{"formula": "Na2MoOF5", "sg": "I4mm", "xc": "DFT-HSE06", "calculated E_g [eV]": 3.58}
{"formula": "Co3Nb2O8", "sg": "P-1", "xc": "HSE12s", "volume [Å3/atom]": 11.0}
{"formula": "Sc2Si3Ge", "sg": "R-3m", "xc": "AM05", "calculated E_g [eV]": 0.00}
{"formula": "NiAs-type PtSn", "xc": "HISS", "remark": "without LO-TO splitting", "ω_max(Γ) [cm-1]": 200}
{"formula": "Mg6AlGa", "sg": "P4/mmm", "xc": "OFR2", "volume [Å3/atom]": 19.9}
{"formula": "Zr3SSe3Te2", "sg": "P3m1", "xc": "DFT-r2SCAN", "density of states within about 0.2 eV of the Fermi energy [states/eV per atom]": 0.170}
{"formula": "KScO2", "sg": "P6_3/mmc", "xc": "DFT-r2SCAN", "static dielectric constant ε_0": 15.1}
{"formula": "Pb4CdSe2Te3", "sg": "R3m", "xc": "GFN1-xTB (tight binding)", "G_VRH [GPa]": 28.70, "VRH-averaged elastic modulus E [GPa]": 76.56, "second-order elastic constant C11 [GPa]": 120.5, "second-order elastic constant C12 [GPa]": 48.65, "second-order elastic constant C13 [GPa]": 65.54, "second-order elastic constant C33 [GPa]": 92.47}